Calculated properties

We ran DFT-LDA on Ga2Se3 [Pnma] (remark: doubtful: it includes the strain energy of another functional's geometry) and found that its formation energy is -0.45 eV per atom. As measured, Ga2Se3 (phase not stated) has a formation enthalpy of -406 kJ/mol, or -0.8416 eV/atom.

When CdMgMn4Te6 [P3m1, no. 156] is calculated with MS0 (remark: not the ground state; doubtful: it includes the strain energy of another functional's geometry), the formation energy is -0.50 eV per atom.

When CdMg3STe3 [R3m] is calculated with HSE06 hybrid DFT, the formation energy is -1.01 eV per atom.

We ran vdW-DF-cx on CaPbSe2 [P4/mmm, no. 123] and found that its formation energy is -1.42 eV per atom.

When GaKSe2 [I-42d, no. 122] is calculated with PET-OMAD-S (machine-learned potential), the formation energy is -0.90 eV per atom.

When CaO6Sr5 [C2/m, no. 12] is calculated with r2SCAN meta-GGA, the formation energy is -3.00 eV per atom.

We ran SCAN+rVV10 on TaPtSi [P63mc] and found that its formation energy is -0.67 eV per atom.

We ran HSE06 hybrid DFT on beta-germanium telluride (remark: doubtful: it includes the strain energy of another functional's geometry) and found that its formation energy is -0.01 eV per atom. Experimentally, GeTe (R3m) has a formation enthalpy of -7.8 kcal/mol (298 K).

We ran DFT (PBEsol) on HfK2O6Ru [Fm-3m, no. 225] (remark: doubtful) and found that its formation energy is -2.00 eV per atom.

When Rb4SSe [P4/mmm] is calculated with r²SCAN+D4, the formation energy is -1.24 eV per atom.

When Ba3Ca2S6Sr [Cm, no. 8] is calculated with r2SCAN meta-GGA, the formation energy is -2.42 eV per atom.

We ran DFT-LDA on F2S2SbSc [Pmn2_1, no. 31] (remark: doubtful: it includes the strain energy of another functional's geometry) and found that its formation energy is -2.12 eV per atom.

When HfSe6TiZr [P312, no. 149] is calculated with r²SCAN+SOC (remark: doubtful: it includes the strain energy of another functional's geometry), the formation energy is -1.46 eV per atom.

We ran r2SCAN meta-GGA on AgAuNi8 [P2/m, no. 10] and found that its formation energy is 0.18 eV per atom.

When Ga2MgTe4 [R-3m, no. 166] is calculated with optB86b-vdW (remark: doubtful: it includes the strain energy of another functional's geometry), the formation energy is -0.43 eV per atom.

When Cd3S2Se [P-4m2] is calculated with DFT (PBEsol), the formation energy is -0.61 eV per atom.

When AgIn2La [R3m, no. 160] is calculated with HSE06 hybrid DFT, the formation energy is -0.40 eV per atom.

We ran r2SCAN meta-GGA on W2RhAg [I4/mmm] and found that its formation energy is 0.44 eV per atom.

When AuZnZr2 [P4/mmm, no. 123] is calculated with HSE06 hybrid DFT, the formation energy is -0.34 eV per atom.

When Sc4SiGeS2 [I-4m2] is calculated with r²SCAN+SOC, the formation energy is -1.52 eV per atom.

We ran r²SCAN+SOC on TaMoCN [R3m] and found that its formation energy is -0.54 eV per atom.

We ran SevenNet-0 (machine-learned potential) on LuO6PSr2 [Fm-3m, no. 225] and found that its formation energy is -2.85 eV per atom.

We ran r²SCAN-L on Zr3Cu [P4/mmm] and found that its formation energy is -0.08 eV per atom.

When Cu5SbTi [P4/mmm, no. 123] is calculated with HSE06 hybrid DFT, the formation energy is 0.18 eV per atom.

When GaMgZn [F-43m, no. 216] is calculated with GAM, the formation energy is 0.28 eV per atom.

When Ga4TaV3 [Cm, no. 8] is calculated with r2SCAN meta-GGA, the formation energy is -0.20 eV per atom.

When Fe3Hf2Ru3Si3Ti [Imm2, no. 44] is calculated with r2SCAN meta-GGA, the formation energy is -0.60 eV per atom.

We ran r2SCAN meta-GGA on KLiZnO2 [P3m1] and found that its formation energy is -1.70 eV per atom.

When GeMg4Rh2Sn [P-6m2, no. 187] is calculated with HSE06 hybrid DFT (remark: doubtful: it includes the strain energy of another functional's geometry), the formation energy is -0.56 eV per atom.

When CGeNbTi [P-6m2, no. 187] is calculated with DFT (PBEsol), the formation energy is -0.77 eV per atom.

We ran mBEEF on AlIn2P2Se2 [C2/m, no. 12] and found that its formation energy is -0.17 eV per atom.

We ran r²SCAN+SOC on CuRuTi4 [P4/mmm, no. 123] and found that its formation energy is -0.33 eV per atom.